First-principles data

TASK run on CaWO4 in I41/a, -3% biaxial strain in the (001) plane finished: calculated smallest direct gap = 4.952 eV
r2SCAN meta-GGA run on FeB2 in Pnma, -1% biaxial strain in the (010) plane finished: calculated smallest direct gap = 0.776 eV